Calculated properties

interfacial In in the Cu(111)/N-TiN(111) coincidence interface (N-terminated TiN), substituting on the most compressed Cu site, one solute atom per 0.66 nm², matched at 4:3 surface cells, rotated by 30°, TiN strained by -2.4% and -2.4% by r²SCAN (remark: not checked against measurements; an idealized interface, with no sites tried inside the TiN) => E_seg vs. substitutional solute in bulk Cu (E_seg < 0: segregation favored) 0.51 eV
Mn at the fcc Cu Σ17(410)[001] symmetric tilt grain boundary, substituting for Cu 2.2 Å from the boundary plane, one solute atom per 0.79 nm² by r²SCAN (remark: this method missed its lab check) => E_seg vs. substitutional solute in bulk Cu (E_seg < 0: segregation favored) -0.03 eV
Ag at the coincidence-site interface formed by joining Cu(111) to Ru(0001), one solute atom per 0.72 nm², matched at 13:12 surface cells, rotated by 16.1°, Ru strained by -2.7% and -2.7% by RPBE (remark: not checked against measurements; an idealized interface, with no sites tried inside the Ru) => segregation energy at the most stable site, relative to a substitutional site in bulk Cu (negative = favorable segregation) -0.09 eV
Cl at the Cu/SiO2 coincidence phase boundary, (111) plane of Cu against the O-terminated (0001) plane of α-quartz SiO2, one solute atom per 0.66 nm², matched at 4:1 surface cells, rotated by 0°, SiO2 strained by 2.8% and 2.8% by GGA-PBEsol (remark: not checked against measurements; an idealized interface, with no sites tried inside the SiO2) => segregation energy at the most stable site, relative to a substitutional site in bulk Cu (negative = favorable segregation) -1.96 eV